Calculated properties

[rev-vdW-DF2] PF* on Rh(111) (remark: this method missed its lab check): formation energy (against HF(g), PH3(g) and H2(g)) = -2.66 eV
[r²SCAN+rVV10//rev-vdW-DF2] CH3CO adsorbed on Ru/Si-terminated CsCl-type RuSi(110) (remark: the same calculation in rev-vdW-DF2 missed its lab check): formation energy (against CH4(g), H2O(g) and H2(g)) = 2.16 eV